First-principles data

Compound  Space group  Case  Method  Remark  Surface formation energy [J/m2]
2H-calcium digermanide (11-20) surface  -  t_film = 4.0 Å  PET-MAD-S 1.6 (machine-learned potential)  -  0.83
karrooite (MgTi2O5)  Cmcm  (001) surface, 15.2 Å film  PET-OMAD-S (machine-learned potential)  -  1.28
orthorhombic cadmium stannate (010) surface  -  t_film = 5.0 Å  PBEsol  -  0.93
epsilon-dititanium nitride (001) surface  #136  t_film = 4.5 Å  PBEsol  -  2.91
B2 LiPd (110) surface  -  t_film = 8.3 Å  PET-OMat-S (machine-learned potential)  -  1.00
InGaNSb (11-20) surface  #160  t_film = 7.8 Å  PET-MAD-S 1.6 (machine-learned potential)  -  0.33
Co-Ni-Cu compound CoNiCu  #44  (010) face, t_film = 9.0 Å  PET-OMat-S (machine-learned potential)  -  2.17
aluminum antimonide (110) surface  -  t_film = 4.4 Å  PBE+D4  doubtful: it includes the strain energy of another functional's geometry  0.65
ordered Ba0.1Sr0.1Ca0.8 (110) surface  #83  t_film = 6.2 Å  LDA  doubtful: it includes the strain energy of another functional's geometry  0.77
ordered Hf0.5Zr0.5O2 (010) surface  #11  t_film = 3.6 Å  PBEsol  doubtful: it includes the strain energy of another functional's geometry  0.97
RbLi2H3 (rubidium lithium hydride)  #164  (11-20) face, t_film = 10.0 Å  PBE  doubtful: the cells may differ in a second way, such as a distortion that only some of them made, so their differences needn't come from the stated change  -0.33
wurtzite AlN  P63mc  (10-10) surface, 10.8 Å film  vdW-DF-cx  doubtful: it includes the strain energy of another functional's geometry  2.74